First-principles data

## single ZrS$_{2}$ sheet placed on a single polar sheet of CuBiP$_{2}$S$_{6}$, supercell √3×√3 over 1×1, rotated 30°, polar layer adapted to fit, change from the polar dipole pointing away from ZrS$_{2}$ to pointing toward ZrS$_{2}$
HSE06 on r2SCAN+rVV10 geometries results
remark: not checked against measurements
change in the valence band offset (ZrS2's edge minus the polar layer's): -0.382 eV
change in the mean electrostatic potential at ZrS2's atoms relative to the polar layer's: 0.390 V